Simulation summary

gas-phase reaction TaF5 + H2O → TaF4(OH) + HF by transition-state theory on ωB97M-V//PBE0-D3(BJ) (remark: not checked against measurements; the saddle lies below the separated products; the barrier from the reactants' complex may be much higher) -> log10 of the pseudo-first-order rate coefficient (s⁻¹) at 200 °C under 100 Pa of the co-reactant 2.4, log10 of the pseudo-first-order rate coefficient (s⁻¹) at 300 °C under 100 Pa of the co-reactant 2.5, log10 of the pseudo-first-order rate coefficient (s⁻¹) at 400 °C under 100 Pa of the co-reactant 2.6
gas-phase reaction TiI4 + H2O → TiI3(OH) + HI by transition-state theory on r²SCAN-D4//PBE0-D3(BJ) (remark: not checked against measurements; the barrier from the reactants' complex may be much higher) -> log10 of the pseudo-first-order rate coefficient (s⁻¹) at 200 °C under 100 Pa of the co-reactant 0.0, log10 of the pseudo-first-order rate coefficient (s⁻¹) at 300 °C under 100 Pa of the co-reactant 0.7, log10 of the pseudo-first-order rate coefficient (s⁻¹) at 400 °C under 100 Pa of the co-reactant 1.2
gas-phase reaction Hf(OMe)4 + NH3 → Hf(NH2)(OMe)3 + MeOH by transition-state theory on PBE0-D3(BJ) (remark: not checked against measurements; the saddle lies below the separated products; the barrier from the reactants' complex may be much higher) -> log10 of the pseudo-first-order rate coefficient (s⁻¹) at 200 °C under 100 Pa of the co-reactant -0.8, log10 of the pseudo-first-order rate coefficient (s⁻¹) at 300 °C under 100 Pa of the co-reactant -0.1, log10 of the pseudo-first-order rate coefficient (s⁻¹) at 400 °C under 100 Pa of the co-reactant 0.5
gas-phase reaction Bi(NEtMe)3 + H2O → Bi(NEtMe)2(OH) + HNEtMe by transition-state theory on r²SCAN-D4//PBE0-D3(BJ) (remark: not checked against measurements; the barrier from the reactants' complex may be much higher) -> log10 of the pseudo-first-order rate coefficient (s⁻¹) at 200 °C under 100 Pa of the co-reactant 3.4, log10 of the pseudo-first-order rate coefficient (s⁻¹) at 300 °C under 100 Pa of the co-reactant 3.2, log10 of the pseudo-first-order rate coefficient (s⁻¹) at 400 °C under 100 Pa of the co-reactant 3.1
gas-phase reaction MoBr5 + SiH4 → MoHBr4 + SiH3Br by transition-state theory on PBE0-D3(BJ) (remark: not checked against measurements) -> log10 of the pseudo-first-order rate coefficient (s⁻¹) at 200 °C under 100 Pa of the co-reactant -2.5, log10 of the pseudo-first-order rate coefficient (s⁻¹) at 300 °C under 100 Pa of the co-reactant -1.6, log10 of the pseudo-first-order rate coefficient (s⁻¹) at 400 °C under 100 Pa of the co-reactant -1.1
gas-phase reaction AsH2(tBu) + NH3 → AsH(tBu)(NH2) + H2 by transition-state theory on ωB97M(2)//PBE0-D3(BJ) (remark: not checked against measurements; the barrier from the reactants' complex may be much higher) -> log10 of the pseudo-first-order rate coefficient (s⁻¹) at 200 °C under 100 Pa of the co-reactant -24.1, log10 of the pseudo-first-order rate coefficient (s⁻¹) at 300 °C under 100 Pa of the co-reactant -19.5, log10 of the pseudo-first-order rate coefficient (s⁻¹) at 400 °C under 100 Pa of the co-reactant -16.2
gas-phase reaction Al(NMe2)3 + H2S → Al(NMe2)2(SH) + HNMe2 by transition-state theory on ωB97M-V//PBE0-D3(BJ) (remark: not checked against measurements; the reactants first form a complex; the barrier from the reactants' complex may be much higher) -> log10 of the pseudo-first-order rate coefficient (s⁻¹) at 200 °C under 100 Pa of the co-reactant 3.3, log10 of the pseudo-first-order rate coefficient (s⁻¹) at 300 °C under 100 Pa of the co-reactant 3.2, log10 of the pseudo-first-order rate coefficient (s⁻¹) at 400 °C under 100 Pa of the co-reactant 3.1
the gas-phase reaction ZnF2 + H2S → ZnF(SH) + HF by transition-state theory on PBE0-D3(BJ) (remark: not checked against measurements; the reactants first form a complex; the barrier from the reactants' complex may be much higher) -> log10 of the pseudo-first-order rate coefficient (s⁻¹) at 200 °C under 100 Pa of the co-reactant 6.2, log10 of the pseudo-first-order rate coefficient (s⁻¹) at 300 °C under 100 Pa of the co-reactant 5.8, log10 of the pseudo-first-order rate coefficient (s⁻¹) at 400 °C under 100 Pa of the co-reactant 5.5
the gas-phase reaction Ba(dmap)2 + H2O → Ba(OH)(dmap) + Hdmap, dmap: 1-dimethylamino-2-propoxo by transition-state theory on PBE0-D3(BJ) (remark: not checked against measurements; the saddle lies below the separated products; the reactants first form a complex; the barrier from the reactants' complex may be much higher) -> log10 of the pseudo-first-order rate coefficient (s⁻¹) at 200 °C under 100 Pa of the co-reactant 5.7, log10 of the pseudo-first-order rate coefficient (s⁻¹) at 300 °C under 100 Pa of the co-reactant 6.5
gas-phase reaction AlMe2Cl + HF → AlMeFCl + CH4 by transition-state theory on ωB97M(2)//PBE0-D3(BJ) (remark: not checked against measurements; the reactants first form a complex; the barrier from the reactants' complex may be much higher) -> log10 of the pseudo-first-order rate coefficient (s⁻¹) at 200 °C under 100 Pa of the co-reactant 4.4, log10 of the pseudo-first-order rate coefficient (s⁻¹) at 300 °C under 100 Pa of the co-reactant 4.2, log10 of the pseudo-first-order rate coefficient (s⁻¹) at 400 °C under 100 Pa of the co-reactant 4.0
gas-phase reaction MoCp2H2 + NH3 → MoCp2H(NH2) + H2 by transition-state theory on ωB97M(2)//PBE0-D3(BJ) (remark: not checked against measurements; the barrier from the reactants' complex may be much higher) -> log10 of the pseudo-first-order rate coefficient (s⁻¹) at 200 °C under 100 Pa of the co-reactant -27.6, log10 of the pseudo-first-order rate coefficient (s⁻¹) at 300 °C under 100 Pa of the co-reactant -22.2, log10 of the pseudo-first-order rate coefficient (s⁻¹) at 400 °C under 100 Pa of the co-reactant -18.4
gas-phase reaction SiHCl3 + HF → SiFCl3 + H2 by transition-state theory on r²SCAN-D4//PBE0-D3(BJ) (remark: not checked against measurements; the barrier from the reactants' complex may be much higher) -> log10 of the pseudo-first-order rate coefficient (s⁻¹) at 200 °C under 100 Pa of the co-reactant -10.4, log10 of the pseudo-first-order rate coefficient (s⁻¹) at 300 °C under 100 Pa of the co-reactant -8.0, log10 of the pseudo-first-order rate coefficient (s⁻¹) at 400 °C under 100 Pa of the co-reactant -6.3
gas-phase reaction PH3 + HF → PH2F + H2 by transition-state theory on PBE0-D3(BJ) (remark: not checked against measurements; the barrier from the reactants' complex may be much higher) -> log10 of the pseudo-first-order rate coefficient (s⁻¹) at 200 °C under 100 Pa of the co-reactant -23.5, log10 of the pseudo-first-order rate coefficient (s⁻¹) at 300 °C under 100 Pa of the co-reactant -18.7, log10 of the pseudo-first-order rate coefficient (s⁻¹) at 400 °C under 100 Pa of the co-reactant -15.3
gas-phase reaction As(OEt)3 + NH3 → As(NH2)(OEt)2 + EtOH by transition-state theory on ωB97M(2)//PBE0-D3(BJ) (remark: not checked against measurements; the barrier from the reactants' complex may be much higher) -> log10 of the pseudo-first-order rate coefficient (s⁻¹) at 200 °C under 100 Pa of the co-reactant -9.1, log10 of the pseudo-first-order rate coefficient (s⁻¹) at 300 °C under 100 Pa of the co-reactant -7.1, log10 of the pseudo-first-order rate coefficient (s⁻¹) at 400 °C under 100 Pa of the co-reactant -5.8
the gas-phase reaction WCl4 + SiH4 → WHCl3 + SiH3Cl by transition-state theory on ωB97M-V//PBE0-D3(BJ) (remark: not checked against measurements; oxidative addition wasn't searched) -> log10 of the pseudo-first-order rate coefficient (s⁻¹) at 200 °C under 100 Pa of the co-reactant -5.5, log10 of the pseudo-first-order rate coefficient (s⁻¹) at 300 °C under 100 Pa of the co-reactant -3.9, log10 of the pseudo-first-order rate coefficient (s⁻¹) at 400 °C under 100 Pa of the co-reactant -2.8
gas-phase reaction SiH3(NsBu2) + H2O → SiH2(NsBu2)(OH) + H2 by transition-state theory on ωB97M(2)//PBE0-D3(BJ) (remark: not checked against measurements; the barrier from the reactants' complex may be much higher) -> log10 of the pseudo-first-order rate coefficient (s⁻¹) at 200 °C under 100 Pa of the co-reactant -13.8, log10 of the pseudo-first-order rate coefficient (s⁻¹) at 300 °C under 100 Pa of the co-reactant -11.1, log10 of the pseudo-first-order rate coefficient (s⁻¹) at 400 °C under 100 Pa of the co-reactant -9.2
gas-phase reaction SiPh(OMe)3 + H2O → Si(OH)(OMe)3 + C6H6 by transition-state theory on ωB97M-V//PBE0-D3(BJ) (remark: not checked against measurements; the barrier from the reactants' complex may be much higher) -> log10 of the pseudo-first-order rate coefficient (s⁻¹) at 200 °C under 100 Pa of the co-reactant -15.4, log10 of the pseudo-first-order rate coefficient (s⁻¹) at 300 °C under 100 Pa of the co-reactant -12.4, log10 of the pseudo-first-order rate coefficient (s⁻¹) at 400 °C under 100 Pa of the co-reactant -10.3
gas-phase reaction Ru(EtCp)(dmpd) + HF → Ru(EtCp)F + Hdmpd, dmpd: 2,4-dimethylpentadienyl by transition-state theory on r²SCAN-D4//PBE0-D3(BJ) (remark: not checked against measurements; the saddle lies below the separated products; the barrier from the reactants' complex may be much higher) -> log10 of the pseudo-first-order rate coefficient (s⁻¹) at 200 °C under 100 Pa of the co-reactant -6.0, log10 of the pseudo-first-order rate coefficient (s⁻¹) at 300 °C under 100 Pa of the co-reactant -3.1, log10 of the pseudo-first-order rate coefficient (s⁻¹) at 400 °C under 100 Pa of the co-reactant -1.0
gas-phase reaction AsMe3 + H2O → AsMe2(OH) + CH4 by transition-state theory on PBE0-D3(BJ) (remark: not checked against measurements; the barrier from the reactants' complex may be much higher) -> log10 of the pseudo-first-order rate coefficient (s⁻¹) at 200 °C under 100 Pa of the co-reactant -23.7, log10 of the pseudo-first-order rate coefficient (s⁻¹) at 300 °C under 100 Pa of the co-reactant -19.0, log10 of the pseudo-first-order rate coefficient (s⁻¹) at 400 °C under 100 Pa of the co-reactant -15.7
gas-phase reaction B(NEtMe)3 + H2S → B(NEtMe)2(SH) + HNEtMe by transition-state theory on ωB97M(2)//PBE0-D3(BJ) (remark: not checked against measurements; the barrier from the reactants' complex may be much higher) -> log10 of the pseudo-first-order rate coefficient (s⁻¹) at 200 °C under 100 Pa of the co-reactant -6.4, log10 of the pseudo-first-order rate coefficient (s⁻¹) at 300 °C under 100 Pa of the co-reactant -4.9, log10 of the pseudo-first-order rate coefficient (s⁻¹) at 400 °C under 100 Pa of the co-reactant -3.8
gas-phase reaction Ru(tBu-amd)2(CO)2 + NH3 → Ru(NH2)(tBu-amd)(CO)2 + HtBu-amd, tBu-amd: N,N'-di-tert-butylacetamidinato by transition-state theory on ωB97M(2)//PBE0-D3(BJ) (remark: not checked against measurements; the saddle lies below the separated products; the barrier from the reactants' complex may be much higher) -> log10 of the pseudo-first-order rate coefficient (s⁻¹) at 200 °C under 100 Pa of the co-reactant -6.8, log10 of the pseudo-first-order rate coefficient (s⁻¹) at 300 °C under 100 Pa of the co-reactant -5.3, log10 of the pseudo-first-order rate coefficient (s⁻¹) at 400 °C under 100 Pa of the co-reactant -4.3
gas-phase reaction Ti(OEt)4 + H2O → Ti(OH)(OEt)3 + EtOH by transition-state theory on r²SCAN-D4//PBE0-D3(BJ) (remark: not checked against measurements; the saddle lies below the separated products; the barrier from the reactants' complex may be much higher) -> log10 of the pseudo-first-order rate coefficient (s⁻¹) at 200 °C under 100 Pa of the co-reactant 1.1, log10 of the pseudo-first-order rate coefficient (s⁻¹) at 300 °C under 100 Pa of the co-reactant 1.2, log10 of the pseudo-first-order rate coefficient (s⁻¹) at 400 °C under 100 Pa of the co-reactant 1.3
gas-phase reaction RhF3 + SiH4 → RhHF2 + SiH3F by transition-state theory on ωB97M(2)//ωB97M-V (remark: not checked against measurements; the reactants first form a complex; oxidative addition wasn't searched) -> log10 of the pseudo-first-order rate coefficient (s⁻¹) at 400 °C under 100 Pa of the co-reactant 6.6
gas-phase reaction ZnBr2 + H2O → ZnBr(OH) + HBr by transition-state theory on CCSD(T)//ωB97M-V (remark: not checked against measurements; the saddle lies below the separated products; the barrier from the reactants' complex may be much higher) -> log10 of the pseudo-first-order rate coefficient (s⁻¹) at 200 °C under 100 Pa of the co-reactant -3.5, log10 of the pseudo-first-order rate coefficient (s⁻¹) at 300 °C under 100 Pa of the co-reactant -2.1, log10 of the pseudo-first-order rate coefficient (s⁻¹) at 400 °C under 100 Pa of the co-reactant -1.1